orthorhombic VRuRhPt (#47) was studied in PET-OMAD-S (machine-learned potential), where its formation energy equals -0.37 eV per atom.
Within DFT-r2SCAN, SrCa3Cl8 (Pm-3m) is found to have a formation energy of -2.71 eV per atom.
Within DFT-PBEsol, orthorhombic SiO2 (#72) is found to have a formation energy of -2.85 eV per atom. Experiment gives SiO2 (tridymite) a formation enthalpy of -217.1 kcal/mol.
hexagonal BaAs (#189) was studied in r2SCAN+SOC (remark: doubtful: it includes the strain energy of another functional's geometry), where its formation energy equals -1.31 eV per atom.